Bi2GaHf6 (P-62m) by DFT-r2SCAN → electronic DOS in a window of about ±0.4 eV centered on the Fermi energy 0.353 states/eV per atom, GH 57.05 GPa, VRH-averaged elastic modulus E 146.9 GPa, c11 200.4 GPa, c12 88.27 GPa, c13 79.00 GPa
Ni2Hf3Ge3 (Cmcm), Zr_Hf (9-fold site), Zr doping level: 16.7% by DFT-HSE06 → electronic DOS in a window of about ±0.4 eV centered on the Fermi energy 0.368 states/eV per atom
fluorite-type Sn2Pt, Pb_Pt, 1 of 8 replaced by r2SCAN+SOC (remark: doubtful) → electronic DOS in a window of about ±0.4 eV centered on the Fermi energy 0.457 states/eV per atom
NbZr2Hf2S10 (P-3m1), Nb_i⁰, 45 atoms per supercell by optB88-vdW → electronic DOS in a window of about ±0.4 eV centered on the Fermi energy 0.363 states/eV per atom
V2CS (R-3m) by DFT-r2SCAN → electronic DOS in a window of about ±0.4 eV centered on the Fermi energy 0.663 states/eV per atom
Zn7NiY2 (P-4m2), V_Zn⁰ (site 4 of 5), 30 atoms per supercell by DFT-PBEsol → electronic DOS in a window of about ±0.4 eV centered on the Fermi energy 0.596 states/eV per atom
Ga2Au2Sb (P63/mmc), Sb_Au⁰, 30 atoms per supercell by vdW-DF3-opt2 → electronic DOS in a window of about ±0.4 eV centered on the Fermi energy 0.354 states/eV per atom
CrTiHf2N4 (I-4m2) by DFT-r2SCAN (remark: doubtful) → electronic DOS in a window of about ±0.4 eV centered on the Fermi energy 0.378 states/eV per atom